Calculated properties

Compound & Symmetry & Case & Theory & Remark & Result \\
\hline
Hf1 S6 Ta1 Zr1 & P312, No. 149 & freestanding sheet, 1-layer & HSE12s & - & calculated band-gap energy 0.00 eV \\
In3 S4 & P-1, No. 2 & - & r²SCAN+D3(BJ) & - & average DOS within approximately ±0.4 eV of the Fermi level 0.184 states/eV per atom \\
Ir1 O2 & Pa-3, No. 205 & Ti dopant on an Ir site, 1-in-16 replacement & BLYP & - & average DOS within approximately ±0.4 eV of the Fermi level 0.576 states/eV per atom \\
ScMnGe & P-62m & - & DFT-r2SCAN & doubtful & mean atomic volume 17.5 Å³ per atom \\
Al1 As1 Cd1 Se1 & R3m, No. 160 & (11-20) surface, 6.2 Å thin film & DFT-HSE06 & - & electron affinity 4.08 eV \\
Co2 Rh1 & P4/nmm, No. 129 & (001) surface, 10.4 Å thin film & DFT (LDA) & - & magnetic moment 1.25 μB/atom \\
Al2 Au5 Zn2 & C2/m, No. 12 & - & DFT-r2SCAN & - & lattice constant a 13.21 Å; lattice constant b 4.383 Å; unit-cell parameter c 5.399 Å; volumetric mass density 12.93 g/cm^3; nearest-neighbor distance averaged over all atoms 2.659 Å; lattice angle β of the conventional cell 105.9 ° \\
HfZr5Ru4 & P4/mmm & (110) surface, 6.9 Å film & DFT-HSE06 & - & vacuum work function 4.19 eV \\
Ba1 Bi2 Li4 & R-3m, No. 166 & (10-10) surface, 7.0 Å thin film & vdW-DF3-opt1 & doubtful: it includes the strain energy of another functional's geometry & surface energy per unit area 0.78 J m-2 \\
Ce2Br5 & P21/m & (001) surface, 13.4 Å film & PBEsol+SOC & - & vacuum work function 4.05 eV \\
Cl2 P1 Rh1 & P3m1, No. 156 & freestanding sheet, thickness of 2 layers & r²SCAN+D3(BJ) & doubtful & IP 7.40 eV \\
B2 N1 P1 & Pmn2$_1$, No. 31 & (100) surface, 10.0 Å thin film & HISS & - & calculated band-gap energy 2.45 eV \\
I5 K2 Mn1 & I4mm, No. 107 & (100) surface, 12.5 Å thin film & DFT-r2SCAN & - & maximum site-projected spin moment 4.174 Bohr magnetons \\
TiF & R-3m & sheet, 1 layer & HSE06+D3(BJ) & - & average DOS within approximately ±0.2 eV of the Fermi level 0.266 states/eV per atom \\
MgHg4Se5 & I-4m2 & (100) surface, 8.7 Å film & DFT-r2SCAN & - & electron affinity 4.66 eV \\
Ge3 Si4 Sn7 & Cm, No. 8 & Bi dopant on a Sn site (site 3 of 7), 1-in-21 replacement & DFT (LDA) & - & average DOS within approximately ±0.4 eV of the Fermi level 0.234 states/eV per atom \\